compound	method	remark	result
Si with an a-Ge$_{0.6}$Si$_{0.4}$O$_2$ overlayer	DFT-r2SCAN	a learned potential made the glass; this method failed its lab check	insulator density 3.045 g/cm³; insulator's optical permittivity 2.345
Pb(111) on top of Nb$_2$O$_5$(110)	r2SCAN+rVV10 with HSE06 band edges	-	electron barrier 0.85 eV